Simulation summary

1. hexagonal lanthanum(III) oxide [#164], substitutional F impurity at the O site (FO), Wyckoff 1a site, coordinated by 6 La and 6 O, mean neighbour distance 2.94 Å: r2SCAN with HSE06 band edges (remark: a lower state may be missing; a further charge may be stable; this method missed its lab check) most positive stable charge state 1 e
2. C-for-Se substitution in suspended single-layer SnSe with puckered (phosphorene-like) structure: dielectric-dependent range-separated hybrid r2SCAN maximum stable charge state 2 e, lowest accessible stable charge state q -2 e
3. tetragonal lead titanium oxide, substitutional Mg impurity at the Ti site (MgTi): DD-RSH-CAM (remark: a further charge may be stable) most positive stable charge state 0.00 e, lower end of the stable charge-state range -2 e
4. sinoite (disilicon dinitride oxide), substitutional P impurity at the N site (PN): HSE06 (remark: a further charge may be stable) most positive stable charge state 1 e
5. cubic aluminium phosphide, substitutional Ta impurity at the Al site (TaAl): HSE06 most positive stable charge state 2 e, lower end of the stable charge-state range 0.00 e
6. α-molybdenum(IV) telluride, substitutional H impurity at the Te site (HTe): HSE06 (remark: this method missed its lab check) most positive stable charge state 1 e, lower end of the stable charge-state range -1 e
7. HfO$_{2}$ (hafnium dioxide) [#29], substitutional Ca impurity at the Hf site (CaHf): HSE06 (remark: a further charge may be stable) most positive stable charge state 0.00 e, lower end of the stable charge-state range -2 e
8. 3C-SiC [F-43m], Ba on Si's site: DD-RSH-CAM most positive stable charge state 2 e, lower end of the stable charge-state range -1 e